| Compound | Symmetry | Case | Functional | Remark | Result |
|---|---|---|---|---|---|
| AlN in the flat-layer P6_3/mmc-type hexagonal structure (planarity imposed), with Mg on 8.33% and Si on 8.33% of cation sites | - | in-plane cell vectors of the wurtzite phase's (0001) plane scaled by -1% biaxial strain, one special quasi-random Al40Mg4Si4N48 cell | r2SCAN+rVV10 | - | effective coordination number (ECN) of Al 3.4; mean bond length of aluminum atoms 1.801 Å; effective coordination number (ECN) of Mg 3.7; mean bond length of magnesium atoms 1.915 Å; effective coordination number (ECN) of Si 3.4; mean bond length of silicon atoms 1.711 Å |
| ScAl | Pm-3m | one Ar atom captured by the Sc monovacancy | RPBE on rescaled r2SCAN geometries | not checked against measurements | log₁₀ cv for 50% Ar trapping at 100 °C (cv in vacancies per host atom) -50.0; log₁₀ cv for 50% Ar trapping at 400 °C (cv in vacancies per host atom) -27.9; log₁₀ cv for 50% Ar trapping at 800 °C (cv in vacancies per host atom) -17.7 |
| C_Si defect near the polar-face SiO2/4H-SiC interface | - | a-SiO2/4H-SiC(000-1) C-face, interface 2, 5.2 Å into the a-SiO2, site bonded to 4 O | TASK | one site in one model; not converged with the cell's size; the same calculation in HSE06 missed its lab check | defect effective U parameter centered on charge state -1 -2.51 eV |
| Ir(111) slab with a p(2×2) array of O adatoms in threefold fcc positions (¼ monolayer) | - | Si atom (bonded to 2 H and 2 N) of intact adsorbed SiH2(NMe2)2, adsorbed at an areal density of 0.98/nm² | r2SCAN+rVV10 | at best metastable, as a reacted form is lower | shortest Si–H bond 1.47 Å; longest Si–H bond length 1.66 Å; shortest Si–N bond 1.68 Å; longest Si–N bond length 1.69 Å; height above the topmost non-hydrogen atom of the adsorbate-free surface 2.0 Å |
| θ-Al2O3 | - | defect pair of a Si-for-Al substitution and a Si-for-Al substitution (Si_{Al}–Si_{Al}), ground-state configuration in each charge state | r²SCAN | not checked against measurements | P_min (q = -2, EF at VBM), lowest principal value of the elastic dipole tensor Pij (P > 0 for expansion) 11.6 eV; middle of the three eigenvalues of the elastic dipole P, charge state q = -2, Fermi level pinned at the VBM, P > 0 for expansion 11.8 eV; most positive principal value of the elastic dipole tensor for charge state -2, Fermi level pinned at the VBM (positive for an expansive defect) 37.7 eV |
| amorphous In-Ga-Zn oxide (In:Ga:Zn = 1:1:2) | - | O atom (neighbours Ga at 1.86 Å (which has 4 O), Zn at 2.07 Å (4 O), Zn at 2.19 Å (4 O), In at 2.20 Å (5 O); 2.89 Å from the defect) at an O vacancy (charge 0; the missing O was bonded to 1 In, 1 Ga and 2 Zn; nearest metals Zn at 1.8 Å, In at 1.9 Å, Zn at 1.9 Å, Ga at 2.5 Å and Zn at 3.4 Å) | HSE06 ΔSCF on r2SCAN geometries | not checked against measurements; a learned potential made the glass | XPS chemical shift ΔEb of the O 1s level relative to its mean in the defect-free film 0.81 eV |
| oxidation of SiH2(OH)-GeH3 (cluster model of SiGe) at the Si-Ge bond by CH₃CO₃H in the presence of HF in water | - | 3 extra waters included explicitly, relative to the preassociated etchant at 1 M, multistep oxidation path | ωB97M-V/SMD//B3LYP-D4 | this method missed its lab check | ΔG(separated reactants → product complex) at 25 °C -447.1 kJ mol⁻¹ |
| reaction SiH3N(CH3)2* → N(CH3)2* + SiH3* on Si-terminated NbSi2(10-12) precovered with 3.9 N(CH3)2 per nm² | - | slab cell with a surface area of 1.53 nm² | harmonic transition-state theory on optB88-vdW//rev-vdW-DF2 | the same calculation in rev-vdW-DF2 missed its lab check on clean surfaces' barriers; an adsorbed state may be short-lived; the layer rearranges into a higher form than its reference, and a lower one may exist; the barrier may be far too high, as the top wasn't joined to the reactant; a lower path, on which other bonds change too, may exist; no saddle, as the path falls straight to the products; may be too fast, as any rise to the separated fragments isn't counted | log10 of the forward rate coefficient in s⁻¹ at 200 °C -5.7; log10 of the forward rate coefficient in s⁻¹ at 300 °C -3.1; log10 of the forward rate coefficient in s⁻¹ at 400 °C -1.2 |
| crystalline GaAlAs2 (P-4m2) with 3.4×10²⁰ cm⁻³ of C impurities at 3.12% Al-site occupancy | - | neutral dopants arranged periodically in an ordered alloy, fixed undoped r2SCAN cell, without spin-orbit interaction | LAK on r2SCAN geometries | not checked against measurements | computed mean in-gap impurity-band position ⟨EIB⟩ − E_VBM (minority spin) 1.53 eV; computed bottom of the in-gap minority-spin impurity band, measured from the valence band maximum 1.16 eV; computed upper limit of the minority-spin band of impurity gap states above the valence-band maximum (VBM) 1.64 eV; minority-spin in-gap impurity band filling 8 %; C site-projected character of the minority-spin impurity band (IB) within the bandgap 20 %; degree of localisation of the minority-spin in-gap impurity band on the atoms neighbouring C 35 % |
| GaAs | - | defect pair of a vacant As site and a S-for-As substitution (Va_{As}–S_{As}), total spin moment of 1 μB in the +1 charge state and 0 μB in the 0 charge state | HISS | one charge is never the lowest (negative U); this method missed its lab check | (0/+1) charge transition level above the VBM 0.61 eV; (0/+1) charge transition level below the CBM 1.11 eV |
| aqueous Sc-N scission with F⁻ as the etching species (ScF2(H2O)-NHSc(OH)2(H2O) cluster for ScN) | - | 3 additional explicit water molecules, 1 M etchant, pathway in which the metal first binds the incoming group | B3LYP-D4/C-PCM | this method missed its lab check; the metal has fewer neighbors than in many solids, so may react far more easily than its film; the metal may hold too few waters; ωB97M-V's barriers on metals are below measured ones; forms with a further bridge, which can be much lower, were left out | Gibbs free energy rise ΔG (25 °C, between the two barrier-defining points of ωB97M-V) 56.2 kJ mol⁻¹ |
| deprotonation of [Sn(C3H2O4)(H2O)2] in water to give [Sn(C3H2O4)(OH)]⁻, H2O and H⁺ | - | ligand, in any protonation state: malonate | ωB97M-V/C-PCM//B3LYP-D4 with no outer waters and a literature proton hydration energy | the same calculation in ωB97M-V/SMD missed its lab check | acid dissociation exponent at 25 °C 0.7 |